| Compound | Space group | System | Method | Remark | Result |
|---|---|---|---|---|---|
| IrNiCu | I4mm, No. 107 | - | DFT-PBEsol | - | cell volume per atom 12 A^3/atom |
| WRu₃Si₄ | R3, No. 146 | +1.5% shear strain between [11-20] and [1-100] | DFT-r2SCAN | - | mean nearest-neighbor separation 2.391 Å; shortest bond length from W to its first coordination sphere 2.455 Å; d_max from W to its first coordination shell 2.901 Å |
| In₅GaS₈ | I-4, No. 82 | +2% uniaxial strain along [110] | DFT-HSE06 | - | electronic density of states near the Fermi level (within about 0.4 eV) 0.227 states/eV per atom; elastic strain energy 2.011 meV atom⁻¹; axial stress under uniaxial loading (tensile positive) 1.210 GPa |
| SnHgSe₂ | P6₃mc, No. 186 | - | rVV10 | - | elastic modulus C33 70.21 GPa; elastic modulus C44 4.36 GPa; Poisson's ratio νH in the Hill approximation 0.400 |
| AlB₄N₅ | I-4m2, No. 119 | +2% uniaxial strain along [110], other dimensions held | DFT-r2SCAN | - | elastic strain energy 4.894 meV atom⁻¹; axial stress under uniaxial loading (tensile positive) 12.32 GPa |
| Eu2AgMg | Amm2 | - | SevenNet-l3i5 (machine-learned potential) | doubtful: it relaxed to a cell whose proportions differ from the given one's by over 8% | cell volume per atom 32 A^3/atom |
| NiSc₂O | R3m, No. 160 | - | DFT-PBEsol | - | E_f -1.6 eV/atom |
| Ga4PAs2Sb | Amm2 | - | DFT-r2SCAN | - | lowest q = 0 optical phonon frequency ν_opt (minus sign if imaginary) 51.39 cm⁻¹; mean κ_lat (T = 300 K) 23.91 W/(m K); Tr(κL)/3 at 300 K with zero isotopic mass variance 24.41 W/(m K) |